formula & case & functional & remark & result \\
\hline
elementary step Al(C$_{2}$H$_{5}$)F* → Al(C$_{2}$H$_{5}$)* + F* on D0₂₃-type ZrAl$_{3}$(110) with Al termination & - & harmonic transition-state theory on r²SCAN+rVV10//rev-vdW-DF2 & the same calculation in rev-vdW-DF2 missed its lab check on barriers & log10 of the forward rate constant in s⁻¹ (200 °C) 8.0; log10 of the forward rate constant in s⁻¹ (300 °C) 8.9; log10 of the forward rate constant in s⁻¹ (400 °C) 9.6; log10 of the backward rate constant in s⁻¹ (300 °C, per site at unit coverages) 9.5 \\
gas-phase reaction Hf(CH3O)(MeCp)2(CH3) + cyclo[CH2SiH2CH2SiH2] → Hf(CH2SiH2CH2SiH2(cyclo[CHCHCHCHC(CH3)]))(CH3O)(MeCp)(CH3) & second reactant: a molecular model of a carbosilane ring of two Si; surface modeled: a low-k organosilicate & transition-state theory with Eckart tunneling on PW6B95-D3(BJ)//ωB97X-D3(BJ) & not checked against measurements; another of the model's groups binds in the highest saddle, which may lie too low & log10 of the rate constant in cm³ molecule⁻¹ s⁻¹ (100 °C, high-pressure limit) -42.5; log10 of the rate constant in cm³ molecule⁻¹ s⁻¹ (200 °C, high-pressure limit) -36.9; log10 of the rate constant in cm³ molecule⁻¹ s⁻¹ (300 °C, high-pressure limit) -33.2; log10 of the rate constant in cm³ molecule⁻¹ s⁻¹ (400 °C, high-pressure limit) -30.6 \\